Calculations on ordered GeS0.375Se0.5Te0.125 (space group P4/mmm) with MS2 (remark: doubtful: it includes the strain energy of another functional's geometry) yield a formation energy of -0.15 eV/atom.
With DFT (PBEsol), we obtain for BaZn2As2 (space group P-3m1) (+2% biaxial strain in the (0001) plane) a reflectance at 589 nm of 41.54 %, a refractive index at 589 nm of 3.795, an extinction coefficient at 589 nm of 1.724, a refractive index at 193 nm of 0.975 and an extinction coefficient at 193 nm of 2.205.
Calculations on NbMo7 (space group P4/mmm) with optB88-vdW yield a density of states within about 0.2 eV of the Fermi level of 0.558 states/eV per atom.
Calculations on MnCdAl2 (space group I4/mmm) with DFT-LDA yield a density of states within about 0.4 eV of the Fermi level of 0.308 states/eV per atom, a largest spin moment on one atom of 2.078 μB, a magnetocrystalline anisotropy (positive for an easy axis) of -0.028 meV/atom, a magnetocrystalline anisotropy per volume (positive for an easy axis) of -0.310 MJ/m³ and an orbital moment of the most magnetic element of 0.035 μB.
With DFT (PBEsol), we obtain for CsRb2RhO4 (space group I-4m2) (-2% uniaxial deformation along [001]) a volume of 19.8 Å³/atom.
With r2SCAN meta-GGA, we obtain for LaAu2Hg2 (space group I4/mmm) a bulk modulus of 83 GPa.
Calculations on Pd3Te8 (space group R-3) (+2.4% uniaxial deformation along [0001]) with r2SCAN meta-GGA yield a lattice constant a of 9.426 Å, a lattice constant c of 11.07 Å, a density of 7.840 g/cm³, a mean distance to the nearest neighbour of 2.689 Å, a shortest distance from Te to its first shell of neighbours of 2.674 Å and a mean transverse strain of -0.737 %.
With DFT-LDA, we obtain for Y2O (space group I41/amd) (remark: doubtful: it includes the strain energy of another functional's geometry) a formation energy of -2.19 eV/atom.
With PET-OMat-S (machine-learned potential), we obtain for Mn4FePtNi4 (space group P4mm) (remark: doubtful: it relaxed to a cell whose proportions differ from the given one's by over 8%) a shear modulus (Hill average) of 38.06 GPa, a Young's modulus (Hill average) of 105.4 GPa, an elastic constant C11 of 181.6 GPa, an elastic constant C12 of 121.6 GPa, an elastic constant C13 of 151.6 GPa and an elastic constant C33 of 158.6 GPa.
Calculations on ordered Cs0.25Rb0.25K0.5SrBi (space group I4mm) ((001) in-plane biaxial strain of +1.6%) with r2SCAN meta-GGA yield a hole mass (harmonic mean over directions) of 0.787 m_e, a median energy of the optical transitions of 3.295 eV, an energy relative to the unstrained cell of 1.509 meV/atom and a mean in-plane stress, positive in tension of 0.330 GPa.
With DFT (PBEsol), we obtain for Hf3VCo2Ge3 (space group Amm2) a formation energy of -0.66 eV/atom.
Calculations on Ti2AlN MAX phase ((11-20) in-plane biaxial strain of +0.75%) with MACE-MPA-0 (machine-learned potential) yield a volume of 13.3 Å³/atom.
Calculations on K5AgO2Te (space group P4/mmm) with MACE-MPA-0 (machine-learned potential) yield a lowest optical phonon at the zone centre (negative if imaginary) of 63.96 cm⁻¹.
Calculations on Ta4MoSSe9 (space group R3m) (-1.2% biaxial strain in the (0001) plane) with r²SCAN+rVV10 yield a density of states within about 0.4 eV of the Fermi level of 0.502 states/eV per atom, an energy relative to the unstrained cell of 4.604 meV/atom and a mean in-plane stress, positive in tension of -2.849 GPa.
Calculations on Ir7Hg (space group Fm-3m) with r2SCAN meta-GGA yield a reflectance at 589 nm of 75.61 %, a refractive index at 589 nm of 2.404, an extinction coefficient at 589 nm of 5.276, a refractive index at 193 nm of 1.186 and an extinction coefficient at 193 nm of 1.819.
With DFT (PBEsol), we obtain for TaMnPd6 (space group P4/mmm) a volume of 14.6 Å³/atom.
Calculations on LaZrNO2 (space group Pmma) with DFT (PBEsol) yield a volume of 14.2 Å³/atom.
With TASK, we obtain for PbZn2O3 (space group Immm) (same cell size and shape as BaZn2O3) a computed smallest direct gap of 2.993 eV.
Calculations on Pu2Pt2In (space group P4/mbm) with DFT (PBEsol) (remark: not the ground state) yield a density of 15.33 g/cm³, a mean distance to the nearest neighbour of 2.853 Å, a lattice constant a of 7.595 Å, a lattice constant c of 3.730 Å and a mean distance from the In site to its 4 nearest neighbours of 2.968 Å.
Calculations on Ag7In (space group Fm-3m) with HSE06 hybrid DFT yield a volume of 18.2 Å³/atom.
Calculations on ordered GaP0.4As0.2Sb0.4 (space group I-4m2) with revTPSS yield a volume of 24.0 Å³/atom.
Calculations on La2Pt8NiPd (space group P63/mmc) with HISS yield a density of states within about 0.4 eV of the Fermi level of 0.522 states/eV per atom.
With DD-PBE0, we obtain for HoSb2O4I (space group P4/mmm) a largest spin moment on one atom of 3.897 μB.
Calculations on C14H10N4O4 (space group P-1) (at 2 GPa) with HSE06+D3 yield a computed band gap of 4.16 eV.
With DFT (PBEsol), we obtain for NbIrPb (space group F-43m) (remark: doubtful) a static dielectric constant of 34.5.
Calculations on SOCl2 (space group P21/m) with r²SCAN+D3(BJ) yield a formation energy of -0.72 eV/atom.
Calculations on C6H18AlCl3N2 (space group Pnma) (+2% [100] uniaxial strain, lateral dimensions fixed) with r²SCAN+D4 yield a computed smallest direct gap of 6.618 eV.
With DFT (PBEsol), we obtain for Nb5Mn4Ru (space group P4/mmm) (+3% biaxial strain in (001), no Poisson relaxation) (remark: doubtful: the average over energy may be far from the value at the Fermi level itself, and can even change the other way) a density of states within about 0.2 eV of the Fermi level of 0.589 states/eV per atom.
Calculations on MgPt2Ni (space group P4/mmm) (spin-restricted) with HSEsol (remark: doubtful: it includes the strain energy of another functional's geometry) yield an energy relative to the ferromagnetic start of 538.3 meV per Ni atom.
With DFT (PBEsol), we obtain for CsNaHgBi (space group R3m) a volume of 39.9 Å³/atom.
Calculations on Pt2NiAl3 (space group I-42d) with LAK yield a density of states within about 0.4 eV of the Fermi level of 0.544 states/eV per atom and an energy relative to the P-4m2 order of 8.273 meV/atom.
Calculations on FeCoNi2 (space group I4/mmm) with PBEsol+SOC yield a magnetic moment of 1.40 μB/atom.